First-principles data

| formula | symmetry | system | theory | result |
|---|---|---|---|---|
| LaBa2TaO6 | C2/m | (010) surface, 6.1 Å film | PBEsol | surface energy per unit area 0.99 J m⁻² |
| Ti2N2O | Cmc2_1 | - | PBE | computed minimum vertical band gap 2.152 eV |
| Y2BNBr2 | Cm | - | PBE+D3(BJ) | ΔEf -1.50 eV atom⁻¹ |
| Ag | Fm-3m | Li substituting for Ag, 1 in 27 | WC | density of states within about 0.4 eV of the Fermi energy 0.300 states/eV per atom |